Computed values

With MS-PBEl, we obtain for ordered Ta0.75Nb0.25Cr2 [P-4m2, tetragonal] an E_f of 0.04 eV atom⁻¹. With DFT-PBEsol, we obtain for Cd3HgSn4Se4 [P3m1] an E_f of -0.22 eV atom⁻¹.